A sheet of LiCrBr4 [P2/m] (2 layers) was studied in HISS, where its hole mass (harmonic mean over directions) equals 0.974 m_e and its largest spin moment on one atom equals 3.052 μB. pyrophyllite dehydroxylate (Al₂Si₄O₁₁) was studied in rev-vdW-DF2 (remark: doubtful), where its hole mass (harmonic mean over directions) equals 4.040 m_e. triclinic Cd₂CoAs₂O₈ [#2] was studied in r2SCAN meta-GGA (remark: doubtful), where its hole mass (harmonic mean over directions) equals 7.237 m_e. orthorhombic SrPb₃Ti₂O₈ [#38] was studied in r2SCAN meta-GGA, where its hole mass (harmonic mean over directions) equals 0.447 m_e. A sheet of ZrBrCl [R3m] (1 layer) was studied in r²SCAN+D3(BJ), where its hole mass (harmonic mean over directions) equals 0.451 m_e. Within DFT (PBEsol), monoclinic GaAl₂In₂BP₆ [#8] is found to have a hole mass (harmonic mean over directions) of 0.305 m_e. Within mTASK, an atomically thin sheet of trigonal Ca₂In₂S₅ [#164] (2 layers) is found to have a hole mass (harmonic mean over directions) of 0.658 m_e. rhombohedral NaLi₄NBr₂ [#166] was studied in MGGAC, where its hole mass (harmonic mean over directions) equals 1.238 m_e. monoclinic Al₆P₅As [#5] was studied in DFT (PBEsol), where its hole mass (harmonic mean over directions) equals 0.325 m_e, its shear modulus (Hill average) equals 44.62 GPa, its Young's modulus (Hill average) equals 113.8 GPa, its highest zone-centre vibration of the computed cell equals 432.5 cm⁻¹, its Poisson's ratio (Hill average) equals 0.275 and its Vickers hardness (empirical estimate) equals 6.737 GPa. Within DFT-LDA, tetragonal ordered MgSn₀.₅Si₀.₅As₂ [#82] is found to have a hole mass (harmonic mean over directions) of 0.193 m_e. trigonal Zr₆N₆TeS₂ [#162] was studied in WC (remark: doubtful: the gap is so narrow that the bands may be inverted), where its hole mass (harmonic mean over directions) equals 0.410 m_e. rhombohedral ScSbSe₃ [#160] was studied in rev-vdW-DF2, where its hole mass (harmonic mean over directions) equals 0.598 m_e, its shear modulus (Hill average) equals 23.17 GPa, its Young's modulus (Hill average) equals 57.60 GPa, its elastic constant C11 equals 87.51 GPa and its elastic constant C12 equals 25.84 GPa.